Calculated properties

Within HISS, the point defect Co(Ga) in hexagonal GaN (net spin 4 μB at charge 0 and 3 μB at charge -1) (remark: such values missed their lab check) is found to have an emission bandwidth at 0 K for electron capture by a center of charge 0 of 0.48 eV and a PL band width W(0 K) for hole capture by the -1 state of 0.48 eV.
Within DD-r²SCAN, the Zr(Hf)–H(i) center in monoclinic HfO2 (net spin 1 μB at charge 0 and 0 μB at charge -1, in a metastable form at charge 0) (remark: one charge is never the lowest (negative U); the host also self-traps holes; such values missed their lab check) is found to have a PL band width W(0 K) for hole capture by the -1 state of 0.59 eV.
The point defect Ti(Si) in β-Si3N4 (net spin 0 μB at charge 0 and 1 μB at charge -1) was studied in HSE06 (remark: such values missed their lab check), where its emission bandwidth at 0 K for electron capture by a center of charge 0 equals 0.59 eV and its PL band width W(0 K) for hole capture by the -1 state equals 0.59 eV.
Within HSE06, the Se(Si)–Se(Si) center in diamond cubic Si (net spin 1 μB at charge +1 and 0 μB at charge 0) (remark: depends on the cell's size; such values missed their lab check) is found to have an emission bandwidth at 0 K for electron capture by a center of charge +1 of 0.04 eV and a PL band width W(0 K) for hole capture by the 0 state of 0.05 eV.